When Siᵢ in GeAsSe (space group Pnna) is calculated with r2SCAN+rVV10, the distance from the Si atom to its nearest neighbour, Se (charge -1) is 2.15 Å and the distance from the Si atom to its nearest neighbour, Se (charge -2) is 2.16 Å.